Computed values

- cyclo[CH2CH2CHCHCH2CHCHCH] adsorbed on Pt(111): rev-vdW-DF2 minimum bond length from adsorbed-species carbon to surface platinum 2.11 Å, longest C-C bond length in the adsorbate 1.53 Å